Simulation summary

Formula, Case, Method, Remark, C_Q(¹⁷O) [MHz]
amorphous In-Ga-Zn-O (In:Ga:Zn = 1:4:1), "O atom (bonded to 1 In and 2 Ga; 3.57 Å from the defect) at an O vacancy (charge +2; the missing O was bonded to 1 In and 2 Ga; nearest metals Ga at 2.1 Å, In at 2.1 Å, Ga at 2.6 Å, Ga at 3.0 Å and In at 3.5 Å)", LAK on r2SCAN geometries, such values missed their lab check; a learned potential made the glass, 4.21